Rb4IrO4 (I4/m), (100) surface, 16.3 Å film
functional: r2SCAN meta-GGA
remark: not the ground state
CBM depth below vacuum: 0.98 eV

CdHg2SeO6 (P-1), (001) surface, 13.9 Å film
functional: HSEsol
CBM depth below vacuum: 5.68 eV

Ga5PAs3Sb (Cm), (010) surface, 8.1 Å film
functional: DFT (PBEsol)
CBM depth below vacuum: 4.07 eV

Mg2Si (Pnma), (010) surface, 4.2 Å film
functional: HSE06 hybrid DFT
CBM depth below vacuum: 2.94 eV